When interstitially incorporated Y in amorphous Ta3N5 (EF halfway between the valence and conduction band edges) is calculated with HSE06 on r2SCAN geometries (remark: not checked against measurements; a learned potential made the glass), the charge state with the lowest formation energy is 3 e.

We ran HSE06 on r2SCAN geometries on interstitially incorporated Cd in amorphous Si3N4 (EF halfway between the valence and conduction band edges) (remark: not checked against measurements; a learned potential made the glass; no lower charge was tried; the guest binds to a flaw of the glass in some cells) and found that its charge state with the lowest formation energy is 0.00 e.